DFT results

Hf2CaO2 (R-3m, rhombohedral) by DFT-r2SCAN → density 9.83 g/cm³, energy above competing phases 88 meV/atom, cohesive energy 6.49 eV/atom, states at Fermi level 0.17 per eV per atom